{"formula": "WAlSi(10-10) slab", "sg": "P3₂12", "xc": "DFT-r2SCAN", "surface energy per unit area [J/m²]": 2.35}
{"formula": "Ca3SnSe4", "sg": "P4/mmm", "case": "(001) surface", "xc": "r2SCAN+rVV10", "surface energy per unit area [J/m²]": 0.44}
{"formula": "V₂WOs(331) slab", "sg": "Fm-3m", "xc": "DFT-r2SCAN", "surface energy per unit area [J/m²]": 3.57}
{"formula": "Sr₂HgS₃(021) slab", "sg": "Fdd2", "xc": "DFT-r2SCAN", "surface energy per unit area [J/m²]": 0.44}